Simulation summary

At the r2SCAN, for the best-conducting or the mean polarisation level, CaYAu2 in No. 225 (remark: above a zero of ε1 at 2.35 eV that is too damped to count) shows an energy of the first plasmon for the polarisation of highest conductivity or averaged over polarisations of 11.21 eV. According to r2SCAN, for the best-conducting or the mean polarisation, TiRh7 in No. 225 has an energy of the first plasmon for the polarisation of highest conductivity or averaged over polarisations of 9.50 eV.